- monoclinic WMoO4 (Cm): PBE+D3(BJ) E_form -1.90 eV per atom
- rhombohedral InGaSSe (R3m): PBEsol+D3(BJ) lowest zone-centre optic mode frequency (negative when imaginary) 51.89 cm-1
- trigonal GeSi2C2Sn (P3m1): PET-OMAD-S (machine-learned potential) lowest zone-centre optic mode frequency (negative when imaginary) 78.93 cm-1
- monoclinic Al4PAs2Sb (Cm), (010) facet, d_slab = 4.1 Å: LDA (remark: doubtful: it includes the strain energy of another functional's geometry) surface energy γ 0.69 J m-2
- hexagonal TaNbN2 (P-6m2), (11-20) facet, d_slab = 4.5 Å: PBE average distance from each atom to its closest neighbor 2.034 angstrom, slab thickness d between the centres of the outermost atoms 2.943 angstrom, closest atom–atom distance 1.993 angstrom
- orthorhombic VW2N3 (Amm2), neutral point defect v_W (site 1 of 2), relative to the pure elements, supercell of 30 atoms: PET-MAD-S 1.6 (machine-learned potential) formation energy -2.41 eV
- NbP (I41md), (110) surface, 8.3 Å film: PBE CBM depth below vacuum 3.95 eV
- tetragonal Ag2AlGaTe4 (I-4): PET-OMAD-S (machine-learned potential) polycrystalline transverse sound velocity 1.713 km/s, θ_D from elastic constants 184.2 K
- orthorhombic AuAg12In3 (Pmmm), point defect Cd_Ag (site 5 of 5), dopant: Cd, 4.17%: PBEsol DOS near E_F (about ±0.4 eV) 0.282 states/eV per atom
- monoclinic Sc3In2N5 (C2/m): PBE calculated minimum direct band gap 1.513 eV
- sulvanite-type Cu3TaS4, point defect Cl_S, dopant: Cl, 6.25%: PBEsol lattice constant a 5.445 angstrom, average of the 4 shortest interatomic distances from the doping site 2.648 angstrom, volume change per atom 0.470 %
- tetragonal Bi2O2Te (I4/mmm), (101) facet, d_slab = 3.8 Å: PBEsol surface energy γ 0.44 J m-2